DFT results

1. HgAlSBr [P3m1, no. 156]: rVV10 lowest optical phonon frequency at Γ (imaginary shown as negative) 21.13 cm^-1
2. Al3N2P [Imm2, no. 44], (001) plane strained biaxially by -0.8%: r²SCAN lowest optical phonon frequency at Γ (imaginary shown as negative) 195.1 cm^-1
3. ScLa2Ga3 [P4/mmm, no. 123]: PET-OMat-S (machine-learned potential) lowest optical phonon frequency at Γ (imaginary shown as negative) 65.05 cm^-1
4. Mg3Cd5S5Te3 [P3m1, no. 156]: r²SCAN lowest optical phonon frequency at Γ (imaginary shown as negative) 17.18 cm^-1, orientation-averaged phonon thermal conductivity at 300 K 3.149 W/m·K, κL (⊥ c, 300 K) 4.102 W/m·K, lattice thermal conductivity parallel to c (300 K) 1.242 W/m·K, orientation-averaged phonon thermal conductivity at 300 K for isotopically pure material 3.226 W/m·K